Ba2Bi2S5 (C2/m) was studied in HSE06 + spin-orbit coupling, where its S_undoped(600 K) with DOS scattering equals -195 μV/K and its S_undoped(900 K) with DOS scattering equals -80 μV/K.